| crystal | symmetry | case | theory | remark | result | measured |
|---|---|---|---|---|---|---|
| Al6C3N2 | R-3m, no. 166 | - | hybrid DFT (HSE06) | - | calculated electronic band gap 2.45 eV | - |
| BaAg2Te2 | Pnma | - | r²SCAN, harmonic | - | lowest Γ-point optical phonon frequency (r2SCAN, negative if imaginary) 7 cm-1; highest Γ-point phonon frequency without LO-TO splitting (r2SCAN) 143 cm-1; r2SCAN frequency of the softest cell-doubling mode (imaginary shown as negative) 1 cm-1; r²SCAN maximum phonon frequency ω_max 143 cm-1 | - |
| scheelite-type LaAsO4 | - | - | hybrid DFT (HSE06) | - | calculated direct gap E_g^dir 6.32 eV | - |
| Hg3CdSe4 (120) surface | Pmn21, no. 31 | - | r²SCAN+rVV10 | - | E_surf 0.30 J/m^2 | - |
| Cs2ZrTe3O12 | R-3m, no. 166 | - | r²SCAN+rVV10 | - | mean atomic volume 15.3 Å3/atom | - |
| Sc7CrW12O48 | P1, no. 1 | - | DFT (r2SCAN) | - | mass density 4.52 g/cc; E_hull (compound itself excluded from the hull) 5 meV atom⁻¹; cohesive energy 6.61 eV per atom | - |
| CuGeAsTe | I212121 | - | hybrid DFT (HSE06) | - | calculated direct gap E_g^dir 0.49 eV | - |
| CaPb3 | Pm-3m, no. 221 | - | DFT (r2SCAN) | - | bulk modulus B 43 GPa | - |
| LiAg4Sb (151) surface | Cmmm, no. 65 | - | DFT (r2SCAN) | - | E_surf 0.68 J/m^2 | - |
| TlSn2Br5 | I4/mcm | - | r²SCAN+rVV10 | - | net spin moment 0.00 μB/atom | - |
| Cu2ZnSnSe4 | I-42m, no. 121 | - | DFT (PBEsol) | - | heat of formation -0.36 eV per atom | Cu2ZnSnSe4 (I-4): formation enthalpy = -391.91 kJ/mol (298 K, calorimetry from elements) |
| Hf2CSe | P63/mmc, no. 194 | - | r²SCAN+rVV10 | - | mass density 11.84 g/cc; E_hull (compound itself excluded from the hull) -99 meV atom⁻¹; cohesive energy 7.29 eV per atom; DOS(E_F) 0.14 per eV per atom | - |
| Ca2In (101) surface | Pnma, no. 62 | - | DFT (PBEsol) | - | E_surf 0.73 J/m^2 | - |
| Ba3PbO4 | Pmn21, no. 31 | - | DFT (r2SCAN) | - | calculated electronic band gap 2.66 eV | - |
| SrSi2O5 | P-1, no. 2 | face: (2 1 1) | r²SCAN+rVV10 | with most of the surface rearranged | A({211})/A_total from the Wulff construction 17 % | - |
| MnVO3 | P-1 | - | r²SCAN+U | - | bulk modulus B 167 GPa | - |
| LiYGa4 | P-6m2 | - | r²SCAN+rVV10 | - | heat of formation -0.58 eV per atom | - |
| Tl2HgTe2 | Pnma, no. 62 | no spin | r²SCAN+rVV10 | - | mean atomic volume 33.8 Å3/atom | - |
| chalcopyrite CuGaSe2 (110) surface | - | - | DFT (r2SCAN) | - | E_surf 0.42 J/m^2 | - |
| ZnBeO2 | I-42d, no. 122 | - | hybrid DFT (HSE06) | - | calculated direct gap E_g^dir 4.63 eV | - |
| La3BiO6 | I213, no. 199 | - | DFT (r2SCAN) | - | mass density 6.59 g/cc; E_hull (compound itself excluded from the hull) 48 meV atom⁻¹; cohesive energy 6.17 eV per atom | - |
| TlV4O10 | C2/m, no. 12 | - | DFT (r2SCAN) | - | bulk modulus B 67 GPa | - |
| SrAu2GeSe4 | I222, no. 23 | - | r²SCAN+rVV10 | - | mass density 6.84 g/cc; E_hull (compound itself excluded from the hull) 33 meV atom⁻¹; cohesive energy 3.76 eV per atom | - |
| Gd3RuO7 | Cmc21 | - | hybrid DFT (HSE06) | - | calculated direct gap E_g^dir 2.40 eV | - |